Computed values

Compound, Space group, Case, Method, Remark, Smallest-magnitude principal value of the ⁶⁷Zn hyperfine tensor [MHz], ⁶⁷Zn principal hyperfine coupling constant (intermediate in magnitude) [MHz], ⁶⁷Zn A-tensor principal value (largest by magnitude) [MHz]
wurtzite zinc(II) oxide, -, "N substitutional on O, charge +2, spin 1/2, about Cs symmetry, nucleus: Zn with 4 O at 1.92 to 2.00 Å, 2.68 Å from the atom with the most spin", DFT-HSE06, this charge is never the stable one; the isotropic part lacks core polarization, -4.82, -5.12, -6.27
diamond cubic silicon, -, "N-Zn pair (N_Si–Zn_Si), charge 0, spin 1/2, about Cs symmetry, nucleus: Zn with 3 Si at 2.39 to 2.48 Å and 1 N at 2.40 Å, part of the defect, 2.48 Å from the atom with the most spin", DFT-HSE06, the isotropic part lacks core polarization, -6.28, -34.1, -38.0
IGZO, P2/m, "Ga vacancy, Ga and Zn ordered in rows, charge -2, spin 1/2, about Cs symmetry, nucleus: Zn with 4 O at 1.95 to 2.01 Å, 1.97 Å from the atom with the most spin, mean of 2 alike", DFT-HSE06, "this charge is never the stable one; a lower, rearranged state exists; the state is in doubt; the isotropic part lacks core polarization", -14.7, -17.4, -21.3